DFT results

## HfZrTi2Se8, nanosheet
GW (G₀W₀@r2SCAN) results
calculated band gap: 0.97 eV

## ZnCd3STe3 [R3m]
hybrid DFT (HSE06) results
calculated band gap: 1.48 eV

## TiNbPd14 [Cmmm]
hybrid DFT (HSE06) results
calculated band gap: 0.00 eV

## Pb8Se3Te2S3 [P2/m]
vdW-DF3-opt1 results
calculated band gap: 0.18 eV

## Ru2CoNi2Al5 [P4mm]
OFR2 results
calculated band gap: 0.00 eV

## ScNiGa2 [Cmcm]
hybrid DFT (HSE06) results
calculated band gap: 0.00 eV

## Ru2RhAl3 [P4/mmm], (1 1 0) facet, 8.4 Å thick
HISS+SOC results
calculated band gap: 0.00 eV

## Hf2Ni2AlAs [I-42d]
hybrid DFT (HSE06) results
calculated band gap: 0.71 eV

## FrCs3H4O4 [P1]
HSE12s results
calculated band gap: 5.20 eV

## Ca3Pt2In3 [P-62m], (10-10) facet, 19.1 Å thick
HSEsol results
calculated band gap: 0.00 eV

## Zr2Cu3Ga [Fmmm]
AM05 results
calculated band gap: 0.00 eV

## Nb3WMo2, (010)-oriented film, film thickness ca. 8 Å, Miller indices {100} in the underlying tetragonal lattice, Ta substitution at the outermost Mo positions
hybrid DFT (HSE06) results
calculated band gap: 0.00 eV

## Ti4IrAu [P4/mmm], (1 1 0) facet, 8.6 Å thick
vdW-DF-C09 results
calculated band gap: 0.00 eV

## Sc6Al2N [Fm-3m]
DFT (r2SCAN) results
calculated band gap: 0.00 eV

## Ta4VMn5 [P4/mmm], (1 0 1) facet, 11.7 Å thick
MVS results
calculated band gap: 0.00 eV

## Sc3Co2Pd [P4/mmm], (110) surface, 6.7 Å film
DFT (r2SCAN) results
calculated band gap: 0.00 eV